We ran SevenNet-l3i5 (machine-learned potential) on Al₄SnO₈ (C2/m, no. 12) and found that its elastic Debye temperature is 663.4 K.
We ran DFT-PBEsol on VPtGa₂ (P4/mmm, no. 123) and found that its elastic Debye temperature is 291.4 K.